Calculated properties

1. Cd3GaPt2 in Pn-3m, No. 224: DFT (PBEsol) (remark: doubtful: the cell and its end members may not have kept one structure) energy of mixing from PtCd2 and PtGa2 in the Fm-3m structure 40.35 meV/atom